First-principles data

Formula, Space group, System, Theory, Result
Co4Zn, I4/m, at 4 GPa, PET-OMat-S (machine-learned potential), lowest optical-branch frequency at the BZ center (negative for an imaginary mode) 175.7 cm-1
HfTa2Ru3 intermetallic, P4/mmm, -, DFT-PBEsol, lowest optical-branch frequency at the BZ center (negative for an imaginary mode) 78.03 cm-1
Zn4OTe3, P-43m, -1.5% biaxial strain in the (001) plane, DFT-r2SCAN, lowest optical-branch frequency at the BZ center (negative for an imaginary mode) 62.29 cm-1
SrZrN2, P4/nmm, on the lattice of SrTiN2, PET-OMat-S (machine-learned potential), lowest optical-branch frequency at the BZ center (negative for an imaginary mode) 114.3 cm-1
RbNaTeBr4Cl2, C2, -, HSE12, lowest optical-branch frequency at the BZ center (negative for an imaginary mode) 18.63 cm-1
CoGe2Al6, P-62m, -, SevenNet-0 (machine-learned potential), lowest optical-branch frequency at the BZ center (negative for an imaginary mode) -49.61 cm-1
Nb4VCrC2N4, Cm, -, DFT-PBEsol, lowest optical-branch frequency at the BZ center (negative for an imaginary mode) 174.5 cm-1
In4NP2As, R3m, at 8 GPa, DFT-r2SCAN, lowest optical-branch frequency at the BZ center (negative for an imaginary mode) 28.09 cm-1
In2Ga2As3Sb, P3m1, +0.8% uniaxial strain along [1-100], DFT-PBEsol, lowest optical-branch frequency at the BZ center (negative for an imaginary mode) 27.63 cm-1
Co8B3C, P422, -, SevenNet-l3i5 (machine-learned potential), lowest optical-branch frequency at the BZ center (negative for an imaginary mode) -349.1 cm-1
In3Al2AsSb4, R3m, -, BEEF-vdW, lowest optical-branch frequency at the BZ center (negative for an imaginary mode) 23.79 cm-1
Cs4RbCuO2Te, P4/mmm, +1.12% shear strain between [110] and [001], HISS, lowest optical-branch frequency at the BZ center (negative for an imaginary mode) 31.39 cm-1
cubic TiS2, Fd-3m, -0.75% biaxial strain in the (110) plane, DFT-PBEsol, lowest optical-branch frequency at the BZ center (negative for an imaginary mode) 81.36 cm-1
Ra2LaAsO6, Fm-3m, -, DFT-r2SCAN, lowest optical-branch frequency at the BZ center (negative for an imaginary mode) 90.30 cm-1; average high-frequency dielectric constant 4.273; long-wavelength index of refraction (isotropic average) 2.067; optical anisotropy Δn (ne − no) 0.000
GeSi10C, P3m1, -3% biaxial strain in the (0001) plane, DFT-PBEsol, lowest optical-branch frequency at the BZ center (negative for an imaginary mode) 61.50 cm-1
Ni2B, I4/mcm, -1.2% uniaxial strain along [001], DFT-HSE06, lowest optical-branch frequency at the BZ center (negative for an imaginary mode) 144.1 cm-1